Simulation summary

RPBE gives a (121)-oriented surface of tetragonal Pd4Tl in I4/m an adsorption energy of O by RPBE of 1.76 eV, an adsorption energy of OH by RPBE of 0.86 eV and an adsorption energy of O less that of OH by RPBE of 0.90 eV.
RPBE gives a (0001)-oriented surface of trigonal ScW4N6 in P-31m an adsorption energy of O by RPBE of 1.17 eV.
RPBE gives the (210) surface of Heusler Pd2MnGe in Fm-3m an adsorption energy of O by RPBE of 0.83 eV, an adsorption energy of CO by RPBE of -0.92 eV and an adsorption energy of O less that of CO by RPBE of 1.75 eV.
RPBE gives the (001) surface of Pd5AgTe2 in I4/mmm an adsorption energy of O by RPBE of 2.23 eV, an adsorption energy of OOH by RPBE of 4.41 eV and an adsorption energy of O less that of OOH by RPBE of -2.18 eV.
RPBE predicts that the (001) surface of Ni3Ag2Ge in P-1 has an adsorption energy of O by RPBE of 0.73 eV, an adsorption energy of OOH by RPBE of 3.56 eV and an adsorption energy of O less that of OOH by RPBE of -2.83 eV.
RPBE predicts that a (110)-oriented surface of Heusler Co2TaSn has an adsorption energy of O by RPBE of -1.19 eV.